Simulation summary

K2LiTaSe4 (Fddd) was studied in r2SCAN+rVV10, where its Vzz(K) equals 0.74 ×10²¹ V/m², its electric field gradient asymmetry η at the potassium nucleus equals 0.61, its magnitude of the K quadrupole coupling constant equals 1.08 MHz, its position of the highest-frequency peak in the potassium NQR spectrum equals 0.572 MHz, its Vzz(Li) equals -0.046 ×10²¹ V/m² and its electric field gradient asymmetry η at the lithium nucleus equals 0.43.
Within r2SCAN meta-GGA, Pd7SnBi2P2 (I4/mmm) is found to have a Vzz(P) of -3.82 ×10²¹ V/m² and an electric field gradient asymmetry η at the phosphorus nucleus of 0.00.
Within r2SCAN+rVV10, La3BiS6 (Cmc21) is found to have a Vzz(Bi) of 10.2 ×10²¹ V/m², an electric field gradient asymmetry η at the bismuth nucleus of 0.99, a magnitude of the Bi quadrupole coupling constant of 104 MHz and a position of the highest-frequency peak in the bismuth NQR spectrum of 15.9 MHz.
Within r2SCAN meta-GGA, Pd6Ag2Au (Fmmm) is found to have a Vzz(Ag) of -0.75 ×10²¹ V/m² and an electric field gradient asymmetry η at the silver nucleus of 0.24.
Within r2SCAN meta-GGA, YScCSe (P-6m2) is found to have a Vzz(C) of 0.28 ×10²¹ V/m² and an electric field gradient asymmetry η at the carbon nucleus of 0.00.
GdCuO3 (R-3c) was studied in r2SCAN meta-GGA, where its Vzz(Gd) equals 16.8 ×10²¹ V/m², its electric field gradient asymmetry η at the gadolinium nucleus equals 0.00, its magnitude of the Gd quadrupole coupling constant equals 515 MHz, its position of the highest-frequency peak in the gadolinium NQR spectrum equals 258 MHz, its Vzz(Cu) equals -0.31 ×10²¹ V/m² and its electric field gradient asymmetry η at the copper nucleus equals 0.00.
Ba2SrSn2Sb4 (C2/m) was studied in r2SCAN+rVV10, where its Vzz(Ba) equals 2.86 ×10²¹ V/m², its electric field gradient asymmetry η at the barium nucleus equals 0.93, its magnitude of the Ba quadrupole coupling constant equals 16.3 MHz, its position of the highest-frequency peak in the barium NQR spectrum equals 9.27 MHz, its Vzz(Sr) equals 1.65 ×10²¹ V/m² and its electric field gradient asymmetry η at the strontium nucleus equals 0.98.
Mn2Rh (Cmcm) was studied in r2SCAN meta-GGA, where its Vzz(Rh) equals 1.95 ×10²¹ V/m² and its electric field gradient asymmetry η at the rhodium nucleus equals 0.33.
Within r2SCAN meta-GGA, Sr2Mg16Al (R3m) is found to have a Vzz(Al) of -1.05 ×10²¹ V/m², an electric field gradient asymmetry η at the aluminum nucleus of 0.00, a magnitude of the Al quadrupole coupling constant of 3.71 MHz and a position of the highest-frequency peak in the aluminum NQR spectrum of 1.11 MHz.
Within r2SCAN meta-GGA, La2Ni3IrGe4 (P-4m2) is found to have a Vzz(La) of -2.16 ×10²¹ V/m², an electric field gradient asymmetry η at the lanthanum nucleus of 0.24, a magnitude of the La quadrupole coupling constant of 10.7 MHz and a position of the highest-frequency peak in the lanthanum NQR spectrum of 2.29 MHz.
BaCuScTe2Se (Cmcm) was studied in r2SCAN+rVV10, where its Vzz(Ba) equals 2.16 ×10²¹ V/m², its electric field gradient asymmetry η at the barium nucleus equals 0.19, its magnitude of the Ba quadrupole coupling constant equals 12.3 MHz, its position of the highest-frequency peak in the barium NQR spectrum equals 6.21 MHz, its Vzz(Cu) equals -0.65 ×10²¹ V/m² and its electric field gradient asymmetry η at the copper nucleus equals 0.04.
Cu2SnTe3 (Cc) was studied in r2SCAN+rVV10, where its Vzz(Sn) equals -7.95 ×10²¹ V/m² and its electric field gradient asymmetry η at the tin nucleus equals 0.76.
Within r2SCAN meta-GGA, ordered Mg0.8Cd0.2S (I-4m2) is found to have a Vzz(Cd) of -2.36 ×10²¹ V/m² and an electric field gradient asymmetry η at the cadmium nucleus of 0.00.
CaThB8 (Cmmm) was studied in r2SCAN meta-GGA, where its Vzz(Ca) equals 0.84 ×10²¹ V/m², its electric field gradient asymmetry η at the calcium nucleus equals 0.98, its magnitude of the Ca quadrupole coupling constant equals 0.825 MHz, its position of the highest-frequency peak in the calcium NQR spectrum equals 0.158 MHz, its Vzz(Th) equals 19.3 ×10²¹ V/m² and its electric field gradient asymmetry η at the thorium nucleus equals 0.34.
Within r2SCAN+U+rVV10, KTl2CrCl6 (P21/c) is found to have a Vzz(Cr) of 0.145 ×10²¹ V/m², an electric field gradient asymmetry η at the chromium nucleus of 0.67, a magnitude of the Cr quadrupole coupling constant of 0.526 MHz and a position of the highest-frequency peak in the chromium NQR spectrum of 0.282 MHz.
Within r2SCAN meta-GGA, MgRh2In (P4/mmm) is found to have a Vzz(Mg) of -0.28 ×10²¹ V/m², an electric field gradient asymmetry η at the magnesium nucleus of 0.00, a magnitude of the Mg quadrupole coupling constant of 1.32 MHz, a position of the highest-frequency peak in the magnesium NQR spectrum of 0.397 MHz, a Vzz(Rh) of -1.04 ×10²¹ V/m² and an electric field gradient asymmetry η at the rhodium nucleus of 0.18.
Within r2SCAN meta-GGA, LaRhIn2 (Cmcm) is found to have a Vzz(La) of 6.19 ×10²¹ V/m², an electric field gradient asymmetry η at the lanthanum nucleus of 0.68, a magnitude of the La quadrupole coupling constant of 30.8 MHz, a position of the highest-frequency peak in the lanthanum NQR spectrum of 6.28 MHz, a Vzz(Rh) of 15.9 ×10²¹ V/m² and an electric field gradient asymmetry η at the rhodium nucleus of 0.26.
Within r2SCAN meta-GGA, Ta2Ru5As (Pbam) is found to have a Vzz(Ta) of -9.79 ×10²¹ V/m², an electric field gradient asymmetry η at the tantalum nucleus of 0.06, a magnitude of the Ta quadrupole coupling constant of 750 MHz, a position of the highest-frequency peak in the tantalum NQR spectrum of 161 MHz, a Vzz(As) of 10.7 ×10²¹ V/m² and an electric field gradient asymmetry η at the arsenic nucleus of 0.57.
MoNi5 (P-62m) was studied in r2SCAN meta-GGA, where its Vzz(Mo) equals 3.48 ×10²¹ V/m², its electric field gradient asymmetry η at the molybdenum nucleus equals 0.00, its magnitude of the Mo quadrupole coupling constant equals 1.85 MHz and its position of the highest-frequency peak in the molybdenum NQR spectrum equals 0.556 MHz.
Mg2CdZnS4 (I-42m) was studied in r2SCAN meta-GGA, where its Vzz(Mg) equals 0.068 ×10²¹ V/m², its electric field gradient asymmetry η at the magnesium nucleus equals 0.00, its magnitude of the Mg quadrupole coupling constant equals 0.327 MHz, its position of the highest-frequency peak in the magnesium NQR spectrum equals 0.098 MHz, its Vzz(Cd) equals 2.06 ×10²¹ V/m² and its electric field gradient asymmetry η at the cadmium nucleus equals 0.00.
La2PdN (Cmcm) was studied in r2SCAN meta-GGA, where its Vzz(N) equals -2.55 ×10²¹ V/m², its electric field gradient asymmetry η at the nitrogen nucleus equals 0.04, its magnitude of the N quadrupole coupling constant equals 1.26 MHz and its position of the highest-frequency peak in the nitrogen NQR spectrum equals 0.961 MHz.
Mg2Hf4CN (P-3m1) was studied in r2SCAN meta-GGA, where its Vzz(N) equals -0.61 ×10²¹ V/m², its electric field gradient asymmetry η at the nitrogen nucleus equals 0.00, its magnitude of the N quadrupole coupling constant equals 0.302 MHz and its position of the highest-frequency peak in the nitrogen NQR spectrum equals 0.227 MHz.
La2Cu3GaAl4 (P-4m2) was studied in r2SCAN meta-GGA, where its Vzz(La) equals 6.76 ×10²¹ V/m², its electric field gradient asymmetry η at the lanthanum nucleus equals 0.66, its magnitude of the La quadrupole coupling constant equals 33.7 MHz, its position of the highest-frequency peak in the lanthanum NQR spectrum equals 6.88 MHz, its Vzz(Ga) equals -6.28 ×10²¹ V/m² and its electric field gradient asymmetry η at the gallium nucleus equals 0.00.
Pd12InSb3 (P4/mmm) was studied in r2SCAN meta-GGA, where its Vzz(In) equals 0.88 ×10²¹ V/m², its electric field gradient asymmetry η at the indium nucleus equals 0.00, its magnitude of the In quadrupole coupling constant equals 16.5 MHz and its position of the highest-frequency peak in the indium NQR spectrum equals 2.74 MHz.
C14H11ClN2OS (P-1) was studied in r2SCAN+rVV10, where its Vzz(O) equals -14.8 ×10²¹ V/m², its electric field gradient asymmetry η at the oxygen nucleus equals 0.23, its magnitude of the O quadrupole coupling constant equals 9.13 MHz, its position of the highest-frequency peak in the oxygen NQR spectrum equals 2.71 MHz, its Vzz(S) equals 19.6 ×10²¹ V/m² and its electric field gradient asymmetry η at the sulfur nucleus equals 0.97.
Within r2SCAN meta-GGA, BaMg3Zn2 (C2/m) is found to have a Vzz(Ba) of 4.08 ×10²¹ V/m², an electric field gradient asymmetry η at the barium nucleus of 0.85, a magnitude of the Ba quadrupole coupling constant of 23.3 MHz and a position of the highest-frequency peak in the barium NQR spectrum of 13.0 MHz.
KNaMoF6 (P-31c) was studied in r2SCAN+U, where its Vzz(K) equals -0.60 ×10²¹ V/m², its electric field gradient asymmetry η at the potassium nucleus equals 0.00, its magnitude of the K quadrupole coupling constant equals 0.873 MHz, its position of the highest-frequency peak in the potassium NQR spectrum equals 0.436 MHz, its Vzz(Na) equals 0.44 ×10²¹ V/m² and its electric field gradient asymmetry η at the sodium nucleus equals 0.00.
Sr2GaSn (Amm2) was studied in r2SCAN meta-GGA, where its Vzz(Ga) equals -2.54 ×10²¹ V/m², its electric field gradient asymmetry η at the gallium nucleus equals 0.03, its magnitude of the Ga quadrupole coupling constant equals 10.5 MHz, its position of the highest-frequency peak in the gallium NQR spectrum equals 5.24 MHz, its Vzz(Sn) equals -7.76 ×10²¹ V/m² and its electric field gradient asymmetry η at the tin nucleus equals 0.95.
MgGaSnS4 (Imma) was studied in r2SCAN meta-GGA, where its Vzz(Mg) equals 0.43 ×10²¹ V/m², its electric field gradient asymmetry η at the magnesium nucleus equals 0.01, its magnitude of the Mg quadrupole coupling constant equals 2.06 MHz, its position of the highest-frequency peak in the magnesium NQR spectrum equals 0.617 MHz, its Vzz(Ga) equals 3.17 ×10²¹ V/m² and its electric field gradient asymmetry η at the gallium nucleus equals 0.71.
Within r2SCAN meta-GGA, Cu2Au2Ge (C2/m) is found to have a Vzz(Cu) of 1.85 ×10²¹ V/m², an electric field gradient asymmetry η at the copper nucleus of 0.82, a magnitude of the Cu quadrupole coupling constant of 9.86 MHz, a position of the highest-frequency peak in the copper NQR spectrum of 5.46 MHz, a Vzz(Ge) of -4.96 ×10²¹ V/m² and an electric field gradient asymmetry η at the germanium nucleus of 0.48.
RbAg2BrCl2 (P21/m) was studied in r2SCAN+rVV10, where its Vzz(Rb) equals 1.70 ×10²¹ V/m², its electric field gradient asymmetry η at the rubidium nucleus equals 0.30, its magnitude of the Rb quadrupole coupling constant equals 5.50 MHz, its position of the highest-frequency peak in the rubidium NQR spectrum equals 2.79 MHz, its Vzz(Ag) equals 4.88 ×10²¹ V/m² and its electric field gradient asymmetry η at the silver nucleus equals 0.83.
Within r2SCAN meta-GGA, Zr2MoGa (P4/mmm) is found to have a Vzz(Zr) of 2.30 ×10²¹ V/m², an electric field gradient asymmetry η at the zirconium nucleus of 0.00, a magnitude of the Zr quadrupole coupling constant of 9.80 MHz, a position of the highest-frequency peak in the zirconium NQR spectrum of 2.94 MHz, a Vzz(Mo) of 7.16 ×10²¹ V/m² and an electric field gradient asymmetry η at the molybdenum nucleus of 0.00.